Simulation summary

We ran DFT-r2SCAN on Pb2TeO5 (space group No. 15) and found that its ion-clamped dielectric constant (r²SCAN) is 5.38. When YGa3N4 (space group No. 8) is calculated with DFT-r2SCAN, the ion-clamped dielectric constant (r²SCAN) is 6.12.